DFT (PBEsol) run on Be2Hg2ZnS5 (space group I-4m2) (remark: without LO-TO splitting) finished: top zone-centre optical mode = 563 cm-1
HSE06 hybrid DFT run on NiYSi (space group P63/mmc, hexagonal) finished: calculated band gap = 0.0 eV